Computed values

When CrBaNaO3 [Cmce, orthorhombic] is calculated with PBE+U, the largest single-site spin moment (m_max) is 2.970 μ_B.
We ran r²SCAN on Nb3WO8 [Cmmm] (at 9 GPa) and found that its mean atomic volume is 11.3 Å³/atom.
We ran GGA-PBEsol on LaIrGe3 [I4mm] (+1% biaxial strain in the (001) plane) and found that its density of electronic states g(E) within roughly 0.2 eV on either side of the Fermi level is 0.321 states/eV per atom, its E_strained − E_unstrained is 2.228 meV atom⁻¹ and its average in-plane stress (σxx + σyy)/2 (tensile > 0) is 1.839 GPa.
When simple cubic Bi is calculated with GGA-PBEsol (remark: doubtful: it includes the strain energy of another functional's geometry), the relative total energy (C2/m phase taken as zero) is 13.04 meV atom⁻¹.
When CoPt5Si2Ge [Amm2, orthorhombic] is calculated with PET-OMat-S (machine-learned potential), the heat of formation is -0.50 eV per atom.
We ran RPBE on monoclinic KO3Cl [P21/m] (+2.25% shear strain between [100] and [010]) and found that its static dielectric constant ε0 is 6.9. Experiment gives unstrained KO3Cl (P21/m) a static permittivity of 5.1 (293 K).
We ran GGA-PBEsol on Li6PBi [P-6m2, hexagonal] (+0.75% equibiaxial strain in (0001)) and found that its computed direct gap Eg,dir is 1.050 eV.
When In2SeS [P63mc] is calculated with PBE+D3(BJ), the elastic stiffness c13 is 12.92 GPa, the elastic stiffness c33 is 37.06 GPa and the elastic stiffness c44 is 8.76 GPa.